DFT results

Crystal  Symmetry  System  experiment  Functional  Remark  Result
V5Pd  Cmmm  -1.5% uniaxial strain along [001]  -  MEAM (force field)  doubtful: it relaxed to a cell whose proportions differ from the given one's by over 8%  total energy per atom referenced to zero strain 0.548 meV atom⁻¹; uniaxial normal stress (compression negative) -0.894 GPa
Lu2InBiO6  R3  -  -  MACE-MPA-0+D3(BJ) (machine-learned potential)  -  lowest zone-centre optic mode frequency (negative when imaginary) 95.05 cm^-1
magnesium tin oxide MgSnO₃  P2₁/m  -0.8% axial strain in the [010] direction  MgSnO3 (phase not stated): optical gap = 3.38 eV (film, direct allowed, spray-deposited from 1:1 Mg:Sn solution, annealed at 500 C, Tauc plot)  DSH  -  computed E_g 5.91 eV
cesium potassium indium chloride CsKIn₂Cl₆  R3  -  -  r2SCAN meta-GGA  -  average high-frequency dielectric constant 3.292; direction-averaged n(0) 1.815